Calculated properties

Calculations on the SrMoO3(001)/BaTiO3(001)/SrRuO3(001) stack, listed top to bottom, with both electrodes SrO-terminated and tetragonal P4mm BaTiO3, short-circuited (17 cation planes thick, ending in TiO2, cubic perovskite SrRuO3 and cubic perovskite SrMoO3 strained to fit the film, abrupt single-domain model, polarized away from the top interface, planes counted from the interface that the polarization points away from) with r2SCAN+rVV10 (remark: not checked against measurements) yield a density of states at the Fermi level in cation plane 1 of 0.075 per eV per cation, a density of states at the Fermi level in cation plane 2 of 0.0011 per eV per cation, a density of states at the Fermi level in cation plane 3 of 0.0040 per eV per cation, a density of states at the Fermi level in cation plane 4 of 4.8e-05 per eV per cation, a density of states at the Fermi level in cation plane 5 of 0.00025 per eV per cation and a density of states at the Fermi level in cation plane 6 of 2.9e-06 per eV per cation.
With r2SCAN+rVV10, we obtain for a shorted Hf0.5Zr0.5O2 FeCAP (Pca21 phase, (001) orientation) with ZrN(110) on both sides (thickness 8 cation planes, ordered alloy, rock-salt ZrN strained to the film's in-plane lattice, abrupt single-domain, P relative to the cubic fluorite reference, cation planes counted from the interface P points away from) (remark: not checked against measurements; the electrode is strained by up to 6.4%; an electrode reconstructed) a density of states at the Fermi level in cation plane 1 of 0.026 per eV per cation, a density of states at the Fermi level in cation plane 2 of 0.0016 per eV per cation, a density of states at the Fermi level in cation plane 3 of 0.00015 per eV per cation, a density of states at the Fermi level in cation plane 4 of 3.6e-05 per eV per cation, a density of states at the Fermi level in cation plane 5 of 0.00015 per eV per cation and a density of states at the Fermi level in cation plane 6 of 0.0016 per eV per cation.
Calculations on an orthorhombic (Pca2_1) Hf0.5Zr0.5O2(001) ferroelectric capacitor with O-terminated RuO2(100) electrodes at zero bias (8 cation planes thick, ordered alloy, rutile RuO2 strained to fit the film, abrupt single-domain model, polarization counted from cubic fluorite, with 1 O added for each outermost cation at its top interface, polarized toward the top interface, planes counted from the interface that the polarization points away from) with r2SCAN+rVV10 (remark: not checked against measurements) yield a density of states at the Fermi level in cation plane 1 of 0.044 per eV per cation, a density of states at the Fermi level in cation plane 2 of 0.0033 per eV per cation, a density of states at the Fermi level in cation plane 3 of 0.00073 per eV per cation, a density of states at the Fermi level in cation plane 4 of 0.00034 per eV per cation, a density of states at the Fermi level in cation plane 5 of 0.0012 per eV per cation and a density of states at the Fermi level in cation plane 6 of 0.0017 per eV per cation.
With r2SCAN+rVV10, we obtain for a shorted MIM capacitor with a wurtzite Al0.67Sc0.33N(0001) dielectric and Pt(111) electrodes (8 cation planes thick, ordered alloy with zigzag chains of the rarer cation, fcc Pt strained to fit the film, abrupt single-domain model, with Sc in place of all the outermost cations at its top interface, polarized toward the top interface, planes counted from the interface that the polarization points away from) (remark: not checked against measurements) a density of states at the Fermi level in cation plane 1 of 0.022 per eV per cation, a density of states at the Fermi level in cation plane 2 of 0.0024 per eV per cation, a density of states at the Fermi level in cation plane 3 of 0.00033 per eV per cation, a density of states at the Fermi level in cation plane 4 of 8.2e-05 per eV per cation, a density of states at the Fermi level in cation plane 5 of 0.00015 per eV per cation and a density of states at the Fermi level in cation plane 6 of 0.00064 per eV per cation.
With r2SCAN+rVV10, we obtain for a slab of Pca2_1 Hf0.5Zr0.5O2(111) in contact on both sides with the (111) surface of short-circuited iridium electrodes (6 cation planes thick, ordered alloy, fcc Ir strained to fit the film, abrupt single-domain model, polarization counted from cubic fluorite, with 1 O added for each outermost cation at its top interface, polarized toward the top interface, planes counted from the interface that the polarization points away from) (remark: not checked against measurements) a density of states at the Fermi level in cation plane 1 of 0.042 per eV per cation, a density of states at the Fermi level in cation plane 2 of 0.0024 per eV per cation, a density of states at the Fermi level in cation plane 3 of 0.00014 per eV per cation, a density of states at the Fermi level in cation plane 4 of 0.00015 per eV per cation, a density of states at the Fermi level in cation plane 5 of 0.0025 per eV per cation and a density of states at the Fermi level in cation plane 6 of 0.049 per eV per cation.
With r2SCAN+rVV10, we obtain for a capacitor at V = 0 (film: wurtzite Al0.67Sc0.33N (0001), both electrodes: TiN (111) with Ti termination) (8 cation planes thick, ordered alloy with zigzag chains of the rarer cation, rock-salt TiN strained to fit the film, single domain, with 1/3 O added for each outermost cation at its top interface, polarized away from the top interface, planes counted from the interface that the polarization points away from) (remark: not checked against measurements; the electrode is strained by up to 5.6%; an interface reacted) a density of states at the Fermi level in cation plane 1 of 0.19 per eV per cation, a density of states at the Fermi level in cation plane 2 of 0.089 per eV per cation, a density of states at the Fermi level in cation plane 3 of 0.0078 per eV per cation, a density of states at the Fermi level in cation plane 4 of 0.00045 per eV per cation, a density of states at the Fermi level in cation plane 5 of 0.00026 per eV per cation and a density of states at the Fermi level in cation plane 6 of 0.0012 per eV per cation.